double perovskite Ba2CaIrO6 | r²SCAN | maximum phonon frequency 775 cm^-1 | ⟨ωph⟩ 296 cm^-1 | Debye temperature ΘD based on the mean phonon frequency ⟨ω⟩ 569 K | maximum phonon gap width Δω_max 158 cm^-1 | ZPVE 55.1 meV per atom | heat capacity per unit mass at constant volume and 298 K 0.337 J/(g K)
calcium diselenite (Pbcn, orthorhombic) | r²SCAN | maximum phonon frequency 914 cm^-1 | maximum ωLO(Γ) 914 cm^-1 | ⟨ωph⟩ 345 cm^-1 | Debye temperature ΘD based on the mean phonon frequency ⟨ω⟩ 662 K | maximum phonon gap width Δω_max 169 cm^-1 | ZPVE 64.2 meV per atom
MgMn2F6 (P42/mnm, tetragonal) | r²SCAN+U | maximum phonon frequency 538 cm^-1 | maximum ωLO(Γ) 538 cm^-1 | ⟨ωph⟩ 268 cm^-1 | Debye temperature ΘD based on the mean phonon frequency ⟨ω⟩ 515 K | maximum phonon gap width Δω_max 0 cm^-1 | ZPVE 49.9 meV per atom
Sr2PdIrO6 (C2/m, monoclinic) | r²SCAN | maximum phonon frequency 727 cm^-1 | ⟨ωph⟩ 320 cm^-1 | Debye temperature ΘD based on the mean phonon frequency ⟨ω⟩ 614 K | maximum phonon gap width Δω_max 103 cm^-1 | ZPVE 59.5 meV per atom | heat capacity per unit mass at constant volume and 298 K 0.349 J/(g K)